BaCa₂Mg₂In₂ (R3̄m)
functional: AM05
average DOS within approximately ±0.2 eV of the Fermi level: 0.492 states/eV per atom

(1 1 0) MnAu₂Ga surface (Fm3̄m), 6.7 Å thin film
functional: GGA-PBEsol
average DOS within approximately ±0.2 eV of the Fermi level: 0.466 states/eV per atom
spin polarization around the Fermi energy: -16.94 %
maximum atom-resolved spin moment: 4.117 Bohr magnetons

TiSbTe (Immm)
functional: r2SCAN meta-GGA
average DOS within approximately ±0.2 eV of the Fermi level: 0.192 states/eV per atom

Sc2Mn2Ga2C (C2/m), (100) surface, 4.3 Å film
functional: r2SCAN meta-GGA
average DOS within approximately ±0.2 eV of the Fermi level: 0.584 states/eV per atom
spin polarization around the Fermi energy: 37.39 %
maximum atom-resolved spin moment: 3.657 Bohr magnetons

Pt₄Pd₃ (Immm)
functional: r2SCAN+SOC
average DOS within approximately ±0.2 eV of the Fermi level: 1.656 states/eV per atom

Zr2GaN (R3m), (11-20) surface, 6.4 Å film
functional: r2SCAN meta-GGA
average DOS within approximately ±0.2 eV of the Fermi level: 0.683 states/eV per atom

(112̄0) Sc₂BiS surface (R3̄m), 7.6 Å thin film
functional: HSE06 hybrid DFT
average DOS within approximately ±0.2 eV of the Fermi level: 0.415 states/eV per atom

(1 1 0) NbMo₂Pt surface (Ama2), 8.2 Å thin film
functional: GGA-PBEsol
average DOS within approximately ±0.2 eV of the Fermi level: 0.967 states/eV per atom

(0 0 1) NbSi surface (P2₁3), 7.5 Å thin film
functional: HSE06 hybrid DFT
average DOS within approximately ±0.2 eV of the Fermi level: 0.428 states/eV per atom

(1 0 0) RuCoNi surface (C2/m), 20.9 Å thin film
functional: r2SCAN meta-GGA
average DOS within approximately ±0.2 eV of the Fermi level: 1.155 states/eV per atom
spin polarization around the Fermi energy: -8.48 %
maximum atom-resolved spin moment: 2.052 Bohr magnetons

HfNb₅C₄ (C2/m)
functional: HSEsol
average DOS within approximately ±0.2 eV of the Fermi level: 0.290 states/eV per atom

(1 0 0) RuNiCuAl₂ surface (I4mm), 4.4 Å thin film
functional: LDA (VWN)
average DOS within approximately ±0.2 eV of the Fermi level: 0.825 states/eV per atom

(1 0 0) RuRh₈ surface (I4/mmm), 8.0 Å thin film
functional: GGA-PBEsol
average DOS within approximately ±0.2 eV of the Fermi level: 1.423 states/eV per atom

La₂AgSi, (010) film, thickness ≈ 9 Å, indices referred to the ordered cell, Au substituted for the outermost Ag
functional: GGA-PBEsol
average DOS within approximately ±0.2 eV of the Fermi level: 1.053 states/eV per atom

Ti4FePd3 (P4/mmm), (110) surface, 8.0 Å film
functional: GGA-PBEsol
average DOS within approximately ±0.2 eV of the Fermi level: 1.171 states/eV per atom

V₃C (Pmmn)
functional: HSE06 hybrid DFT
average DOS within approximately ±0.2 eV of the Fermi level: 0.385 states/eV per atom

Sr₄Pt₂Au (R3̄m)
functional: HSE06 hybrid DFT
average DOS within approximately ±0.2 eV of the Fermi level: 0.443 states/eV per atom

(101̄1) Co₂ZnSn₄ surface (R3̄m), 3.6 Å thin film
functional: HISS
remark: doubtful
average DOS within approximately ±0.2 eV of the Fermi level: 0.338 states/eV per atom

(1 0 0) LaAuGaAl₂ surface (Imm2), 6.5 Å thin film
functional: SCAN+rVV10
remark: doubtful
average DOS within approximately ±0.2 eV of the Fermi level: 0.457 states/eV per atom

(0 0 1) Cu₂InSn surface (Pmmn), 21.3 Å thin film
functional: GGA-PBEsol
average DOS within approximately ±0.2 eV of the Fermi level: 0.376 states/eV per atom

Ag₄Cu, (001) film, ~11 Å slab cut parallel to {103} of the tetragonal parent structure, with Zn occupying the outermost Ag sites
functional: DFT-LDA
average DOS within approximately ±0.2 eV of the Fermi level: 0.350 states/eV per atom

Sr₂Rh, (111) film, thickness t ≈ 8 Å
functional: GGA-PBEsol
average DOS within approximately ±0.2 eV of the Fermi level: 1.037 states/eV per atom

Mn3Ni (I4/mmm), (100) surface, 3.5 Å film
functional: GGA-PBEsol
remark: doubtful
average DOS within approximately ±0.2 eV of the Fermi level: 0.777 states/eV per atom
spin polarization around the Fermi energy: -44.47 %

(0 0 1) TiBi₄ surface (C2/c), 9.0 Å thin film
functional: GGA-PBEsol
average DOS within approximately ±0.2 eV of the Fermi level: 0.706 states/eV per atom